PBEsol+DMFT predicts that tetragonal Nb2Au3 (space group I4/mmm, no. 139) has a largest lasting moment of a d shell in the paramagnet of 0.123 μB, a largest instantaneous moment of a d shell of 1.764 μB and a mass enhancement of the quasiparticles of 1.107.
HSE06@PBE gives BaTaNO2 (space group P4/mmm) a theoretical smallest direct gap of 1.669 eV.
PBEsol+SOC predicts that cubic TiAg (space group Fd-3m, no. 227) has a density of states within about 0.4 eV of the Fermi level of 1.384 states/eV per atom, a largest spin moment on one atom of 0.918 μB and a largest orbital moment on one atom, in size of 0.018 μB.
r2SCAN predicts that Zr4ZnCdS (space group P-1) has a density of 6.646 g/cm³, a mean distance to the nearest neighbour of 2.542 Å, a lattice constant a of 6.138 Å, a lattice constant b of 7.136 Å, a lattice constant c of 7.196 Å and a mean distance from the S site to its 6 nearest neighbours of 2.515 Å.